InGaZnO4 with an amorphous structure, hydroxyl's H at interstitial H (charge +1); LAK on r2SCAN geometries (remark: such values missed their lab check, which had only other elements; a learned potential made the glass; some sites aren't minima in HSE06; some sites include a lasting rearrangement of the glass); mean ²H abs(C_Q), 4 sites whose O is bonded to 2 In 0.251 MHz; ²H nuclear quadrupole coupling constant C_Q for H on O coordinated to 2 In and 1 Ga (mean absolute value, 7 sites) 0.260 MHz; ²H nuclear quadrupole coupling constant C_Q for H on O coordinated to 1 In and 1 Ga (mean absolute value, 9 sites) 0.191 MHz